Simulation summary

In3Al4P6As (space group R3m) by DFT (LDA) (remark: doubtful: it includes the strain energy of another functional's geometry) -> heat of formation -0.42 eV atom⁻¹
La3YAs4 (space group Cmmm) by MACE-MPA-0 (machine-learned potential) -> heat of formation -1.56 eV atom⁻¹
Pb2HfTiO6 (space group R3) by DFT (LDA) (remark: doubtful: it includes the strain energy of another functional's geometry) -> heat of formation -2.66 eV atom⁻¹
CsKSe (space group P42/mmc) by PET-OMat-S (machine-learned potential) -> heat of formation -1.06 eV atom⁻¹
CuGa2S3Br (space group Cm) by DFT-r2SCAN -> heat of formation -0.81 eV atom⁻¹
LaSc2Mg3 (space group P4/mmm) by rMS-RPBEl -> heat of formation -0.05 eV atom⁻¹
Hg2Zn3S2Te3 (space group Imm2) by DFT-HSE06 -> heat of formation -0.51 eV atom⁻¹
In2Al2PSb3 (space group P-4m2) by GAM -> heat of formation 0.19 eV atom⁻¹
ZrTi2GeO8 (space group I-4) by MACE-MPA-0 (machine-learned potential) -> heat of formation -2.83 eV atom⁻¹
Hg5S4Te (space group I-4m2) by DFT-PBEsol -> heat of formation -0.17 eV atom⁻¹
AgSb3S6 (space group C2/m) by DFT (LDA) -> heat of formation -0.24 eV atom⁻¹
Li2TeI4Br2 (space group C2) by r2SCAN+D3(BJ) -> heat of formation -1.03 eV atom⁻¹
Hf5InPt4 (space group C2/m) by DFT-r2SCAN -> heat of formation -0.84 eV atom⁻¹
Ta2W (space group I4/mmm) by DFT-HSE06 -> heat of formation -0.08 eV atom⁻¹
Li2HfF6 (space group P-31m) by DFT (LDA) (remark: doubtful: it includes the strain energy of another functional's geometry) -> heat of formation -3.65 eV atom⁻¹
K2HfCl2I4 (space group C2/m) by DFT-HSE06 -> heat of formation -1.65 eV atom⁻¹
SrPbCu2O2Te2 (space group P3m1) by DFT-r2SCAN (remark: doubtful: it includes the strain energy of another functional's geometry) -> heat of formation -1.04 eV atom⁻¹
ZrGe2S2Se4 (space group C2) by DFT-PBEsol (remark: doubtful: it includes the strain energy of another functional's geometry) -> heat of formation -0.52 eV atom⁻¹
LuO2 (space group C2/m) by optB86b-vdW (remark: doubtful: it includes the strain energy of another functional's geometry) -> heat of formation -3.19 eV atom⁻¹
Mg3La3CuAu2Zn3 (space group Imm2) by PET-OMat-S (machine-learned potential) -> heat of formation -0.42 eV atom⁻¹
ZrTi2VGe2 (space group P4mm) by optPBE-vdW -> heat of formation -0.46 eV atom⁻¹
MoV2S4Se2 (space group P-3m1) by rVV10 -> heat of formation -0.78 eV atom⁻¹
Hg5S2SeTe2 (space group R3m) by optB86b-vdW (remark: doubtful: it includes the strain energy of another functional's geometry) -> heat of formation -0.10 eV atom⁻¹
LiAg (space group Fd-3m) by DFT-r2SCAN -> heat of formation -0.11 eV atom⁻¹
LiCd2InSe4 (space group I-42m) by DFT-HSE06 -> heat of formation -0.89 eV atom⁻¹
WRh (space group Pmma) by DFT-r2SCAN -> heat of formation -0.14 eV atom⁻¹
YTi2Rh3 (space group P4/mmm) by r2SCAN+SOC -> heat of formation -0.83 eV atom⁻¹
HfSnS2Te2 (space group P3m1) by r2SCAN+rVV10 -> heat of formation -0.64 eV atom⁻¹
BaSrCdF6 (space group Imm2) by DFT-r2SCAN -> heat of formation -3.59 eV atom⁻¹
MgHgS2 (space group Pmmn) by PET-OMAD-S (machine-learned potential) -> heat of formation -0.73 eV atom⁻¹
WMo2Cr (space group F-43m) by DFT-r2SCAN -> heat of formation 0.12 eV atom⁻¹
GeSn3 (space group Cmme) by MACE-MPA-0 (machine-learned potential) -> heat of formation 0.11 eV atom⁻¹